Computed values

Formula; Symmetry; System; Theory; Remark; Result
TiB2; P6/mmm; Ru migration by the vacancy mechanism, on Ti's site, paired with a vacancy of Ti, rich limits set by the pure elements or spontaneous vacancies, ignoring other compounds; optB86b-vdW on r2SCAN geometries; "the same calculation in r2SCAN missed its lab check; may not be converged with the cell's size; diffusion in real samples may be far faster"; "activation energy of diffusion with equilibrium vacancies (Ti-rich) 10.20 eV; activation energy of diffusion with equilibrium vacancies (B-rich) 6.91 eV"
La-doped polar orthorhombic Hf0.5Zr0.5O2 (Pca2₁) with La on 6.25% of cation sites and charge-compensating vacancies on 1.56% of O sites; -; in-plane lattice fixed to the polar phase's (111) plane at +3% biaxial strain, most stable orientation of this phase, one Hf15Zr15La2O63 special quasirandom structure; r2SCAN+rVV10; not checked against measurements; "shortest edge of the pseudocubic cell 5.134 Å; middle edge of the pseudocubic cell 5.153 Å; longest edge of the pseudocubic cell 5.345 Å"
amorphous Al2O3 with 7.2 OH/nm²; -; "reaction [CHO2]* + MoO2Cl2 → Cl* + [CHO2]MoO2Cl* at a full inhibitor layer of HCOOH (bound by HCOOH + OH* → CHO2* + H2O; 4.5 per nm²), less one molecule per cell,, at a gas pressure of 10 Pa, in a 1.11 nm² simulation cell"; transition-state theory on ωB97M-V//r2SCAN+rVV10; "not checked against measurements; one patch of a glass that a learned potential made; other bonds change too; the slab has a lower form; with estimated vibrations"; log10 of the rate constant of the reaction from the adsorbed state in s⁻¹ (400 °C) 6.6
gaseous AsOF2; -; name: difluorooxoarsenic; ωB97M-V//ωB97X-D3(BJ); spin-contaminated; change in the cation's energy on relaxing from the neutral's geometry -1.07 eV
amorphous indium gallium zinc oxide with an atomic ratio of In:Ga:Zn = 1:1:4; -; "metal with a share of the trapped electrons at interstitial H (charge -1; with two electrons trapped on metals)"; r2SCAN ΔSCF; "not checked against measurements; a learned potential made the glass; some sites may ionize in a larger cell; some sites aren't minima in HSE06; some sites include a lasting rearrangement of the glass; most sites are probably less stable than at charge +1"; scatter (1σ) of the core-level In 3d binding-energy shift (over 16 sites where that is In) 0.19 eV
amorphous indium gallium oxide with an atomic In:Ga ratio of 2:1; -; "O atom (bonded to 2 In and 2 Ga; 2.75 Å from the defect) at interstitial H (charge +1; as a hydroxyl; nearest metals Ga at 2.4 Å, In at 2.4 Å, Ga at 2.6 Å, Ga at 2.6 Å and In at 2.8 Å)"; LAK on r2SCAN geometries; "such values missed their lab check; a learned potential made the glass; includes a lasting rearrangement of the glass"; quadrupole coupling C_Q of ¹⁷O -2.00 MHz
SnS-type SnTe monolayer; -; under -2% uniaxial strain along the zigzag direction, armchair lattice constant fixed, relaxed from a polar initial structure; DFT-r2SCAN; not checked against measurements; "2D stress along the armchair axis (positive if tensile) -0.35 N/m; 2D stress along the zigzag axis (positive if tensile) -0.86 N/m"
amorphous indium gallium zinc oxide with an atomic ratio of In:Ga:Zn = 1:3:6; -; "Zn atom (neighbours O at 1.90, 1.93 and 2.08 Å; H at 1.68 Å; nearest metal Ga at 3.05 Å; 1.68 Å from the defect) at an O vacancy holding one H (charge -1; as H on metal; the missing O was bonded to 2 Ga and 2 Zn; nearest metals Ga at 1.3 Å, Zn at 1.8 Å, Zn at 2.0 Å, Zn at 3.1 Å and Ga at 3.6 Å)"; DFT-r2SCAN; "such values missed their lab check; a learned potential made the glass; metals trap two of the electrons, and in HSE06 such forms are almost never as stable as charge +1; includes a lasting rearrangement of the glass"; "quadrupole coupling C_Q of ⁶⁷Zn -17.4 MHz; field-gradient asymmetry η 0.45"